Calculated properties

With transition-state theory on HSE06-D3(BJ)//r²SCAN+rVV10, we obtain for the reaction PCl3 → PCl2* + Cl* (opening one of the surface's Si-Si bonds) on Si(100)-(2×1), with one H on each dimer atom (1.18 nm² cell, gas at 10 Pa) (remark: r2SCAN+rVV10 missed its lab check on sticking probabilities; with estimated vibrations) a log10 of the rate constant of the reaction from the adsorbed state in s⁻¹ (250 °C) of -2.4.

Calculations on the conversion of HF and Si(NH2)3(NHSiH3) to SiH3(NH2) and SiF(NH2)3 in an aqueous medium (non-ionized species at 1 mol·L⁻¹ in pure water, solvent not modeled explicitly) with r²SCAN-D4/SMD//B3LYP-D4 (remark: checked against only a few measurements; the continuum hydrates HF too weakly) yield a Gibbs energy of reaction at 25 °C of -89.2 kJ/mol.